First-principles data

| crystal | case | method | remark | result |
|---|---|---|---|---|
| amorphous indium gallium oxide (In:Ga = 1:2 in atomic ratio) with interstitial chlorine | per-site values, averaged | HSE06 (relaxed in HSE06) + transition-state theory with r2SCAN prefactors | a learned potential made the glass; not checked against measurements; a lower hop is often missed; one hop doesn't show how mobile it is | log10 of the lowest-barrier hop's rate per second (charge -1, Cl moves to another place, at 100 °C) -6.7; log10 of the lowest-barrier hop's rate per second (charge -1, Cl moves to another place, at 250 °C) -1.0; log10 of the lowest-barrier hop's rate per second (charge -1, Cl moves to another place, at 400 °C) 2.1 |
| amorphous indium magnesium oxide (In:Mg = 5:1 in atomic ratio) with interstitial hydrogen | per-site values, averaged | DD-PBE0 + transition-state theory with r2SCAN prefactors | a learned potential made the glass; not checked against measurements; in r2SCAN it would probably ionise first at some sites; leaves out hops that are too fast for the theory, which lowers the mean | log10 of the lowest-barrier hop's rate per second (charge -1, H moves among the metals, at 100 °C) 2.9; log10 of the lowest-barrier hop's rate per second (charge -1, H moves among the metals, at 250 °C) 5.7; log10 of the lowest-barrier hop's rate per second (charge -1, H moves among the metals, at 400 °C) 7.3 |
| amorphous gallium zinc oxide (Ga:Zn = 2:1 in atomic ratio) with interstitial oxygen | per-site values, averaged | HSE06 (relaxed in HSE06) + transition-state theory with r2SCAN prefactors | a learned potential made the glass; not checked against measurements; a lower hop is often missed | log10 of the lowest-barrier hop's rate per second (charge -2, the spare oxide ion moves on, at 100 °C) 0.1; log10 of the lowest-barrier hop's rate per second (charge -2, the spare oxide ion moves on, at 250 °C) 3.8; log10 of the lowest-barrier hop's rate per second (charge -2, the spare oxide ion moves on, at 400 °C) 5.9 |
| interstitial H in amorphous In-Mg-Zn oxide (In:Mg:Zn = 3:1:2) | mean over sites | DD-PBE0 + transition-state theory with r2SCAN prefactors | a learned potential made the glass; not checked against measurements | log10 of the lowest-barrier hop's rate per second (charge +1, the proton moves to another O, at 100 °C) 6.4; log10 of the lowest-barrier hop's rate per second (charge +1, the proton moves to another O, at 250 °C) 8.1; log10 of the lowest-barrier hop's rate per second (charge +1, the proton moves to another O, at 400 °C) 9.1 |
| (O2)_i in a-GaZnO (Ga:Zn = 1:5) | mean over sites beside voids | r2SCAN + transition-state theory | a learned potential made the glass; not checked against measurements; it may sooner change its charge at most sites; a lower hop is often missed; one hop doesn't show how mobile it is | log10 of the lowest-barrier hop's rate per second (charge 0, O2 moves to another place, at 100 °C) -8.7; log10 of the lowest-barrier hop's rate per second (charge 0, O2 moves to another place, at 250 °C) -2.6; log10 of the lowest-barrier hop's rate per second (charge 0, O2 moves to another place, at 400 °C) 0.8 |
| amorphous gallium tin oxide (Ga:Sn = 1:1 in atomic ratio) with interstitial hydrogen | per-site values, averaged | HSE06 + transition-state theory with r2SCAN prefactors | a learned potential made the glass; not checked against measurements; only 5 of 12 sites gave a value | log10 of the lowest-barrier hop's rate per second (charge -1, from H on metal to a hydroxyl, at 100 °C) 4.5; log10 of the lowest-barrier hop's rate per second (charge -1, from H on metal to a hydroxyl, at 250 °C) 7.0; log10 of the lowest-barrier hop's rate per second (charge -1, from H on metal to a hydroxyl, at 400 °C) 8.4 |
| an interstitial N2 molecule in amorphous In-Ga oxide (In:Ga = 1:5) | mean over sites beside voids | DD-PBE0 + transition-state theory with r2SCAN prefactors | a learned potential made the glass; not checked against measurements; a lower hop is often missed; one hop doesn't show how mobile it is | log10 of the lowest-barrier hop's rate per second (charge 0, N2 moves to another place, at 100 °C) -15.0; log10 of the lowest-barrier hop's rate per second (charge 0, N2 moves to another place, at 250 °C) -7.2; log10 of the lowest-barrier hop's rate per second (charge 0, N2 moves to another place, at 400 °C) -2.9 |
| amorphous gallium zinc oxide (Ga:Zn = 1:1 in atomic ratio) with interstitial oxygen | per-site values, averaged | HSE06 (relaxed in HSE06) + transition-state theory with r2SCAN prefactors | a learned potential made the glass; not checked against measurements; a lower hop is often missed; leaves out hops that are too fast for the theory, which lowers the mean | log10 of the lowest-barrier hop's rate per second (charge -2, the spare oxide ion moves on, at 100 °C) 0.9; log10 of the lowest-barrier hop's rate per second (charge -2, the spare oxide ion moves on, at 250 °C) 4.4; log10 of the lowest-barrier hop's rate per second (charge -2, the spare oxide ion moves on, at 400 °C) 6.3 |